Formula  Space group  Theory  Result
Zr4Al3C6  P6_3/mmc  DFT (r2SCAN)  electrons per atom (filled shells, Zr 4d) 2.7; electrons per atom (filled shells, Al 3p) 1.5; electrons per atom (filled shells, C 2p) 3.6; band centre from the Fermi level (filled shells, C 2p) -3.43 eV
C5H4BrNO  Pna2_1  r2SCAN+rVV10  electrons per atom (filled shells, N 2p) 3.5; band centre from the valence band top (filled shells, N 2p) -4.37 eV; electrons per atom (filled shells, Br 4p) 5.0; band centre from the valence band top (filled shells, Br 4p) -2.31 eV